Calculated properties

[r2SCAN+rVV10] F-terminated amorphous HfO2 (6.7 F nm⁻²), (cyclopentadienyl)tris(dimethylamido)hafnium adsorbed, 1.19 nm² cell (remark: not checked against measurements; one patch of a glass that a learned potential made; the slab has a lower form): molecular adsorption energy (negative if bound) = -2.39 eV
[transition-state theory on optB88-vdW//r2SCAN+rVV10] TiN(100) (clean surface), reaction Ru(EtCp)(NC4H4) → C11H12NRu* + H* (by C-H scission, on the surface's metal atoms; Ru(EtCp)(NC4H4) = (ethylcyclopentadienyl)(pyrrolyl)ruthenium) at a full inhibitor layer of bis(dimethylamino)dimethylsilane (bound by SiMe2(NMe2)2 → SiC4H12N* + C2H6N*; 1.1 per nm²), 1.78 nm² cell, gas at 10 Pa (remark: not checked against measurements; an unconfirmed saddle; its electronic state is in doubt; with estimated vibrations): Arrhenius activation energy at 250 °C, relative to the adsorbed state = 1.61 eV, log10(k/s⁻¹) from the adsorbed state at 250 °C = -2.4
[r2SCAN+rVV10] W(110)-(2×1)-O (0.5 ML, threefold hollow sites), reaction Hf(NMe2)4 → Hf(NMe2)3* + NMe2* (Hf(NMe2)4 = tetrakis(dimethylamido)hafnium) at a full inhibitor layer of butanethiol (bound by BuSH → C4H9S* + ½ H2; 5.3 per nm²), less one molecule per cell,, 1.70 nm² cell (remark: not checked against measurements; from a constrained structure, not a true saddle; the reference layer relaxed to a lower form): transition-state energy referenced to the reactants at infinite separation = 2.17 eV, activation barrier relative to the adsorbed state = 2.83 eV
[ωB97M-V//r2SCAN+rVV10] amorphous SiO2 with 4.1 OH per nm², reaction O-[C10H23Si]* + HfCl4 → O-HfCl3* + [C10H23Si]Cl at a full inhibitor layer of (dimethylamino)dimethyl(octyl)silane (bound by SiMe2(nOct)(NMe2) + H* → SiC10H23* + C2H7N; 2.8 per nm²), less one molecule per cell,, 1.45 nm² cell (remark: not checked against measurements; an unconfirmed saddle; one patch of a glass that a learned potential made; the reference layer relaxed to a lower form; the slab has a lower form): transition-state energy referenced to the reactants at infinite separation = 0.92 eV, activation barrier relative to the adsorbed state = 1.99 eV
[rev-vdW-DF2//r2SCAN+rVV10] clean Ru(0001), reaction [C6H15O3Si]* + HfCp2Me2 → Me* + [C6H15O3Si]Hf(C5H5)2Me* (HfCp2Me2 = bis(cyclopentadienyl)dimethylhafnium) at a full inhibitor layer of trimethoxy(propyl)silane (bound by Si(nPr)(OMe)3 → SiC6H15O3* + ½ H2; 1.9 per nm²), 1.57 nm² cell (remark: not checked against measurements): ΔE, separated reactants → adsorbed products = -0.13 eV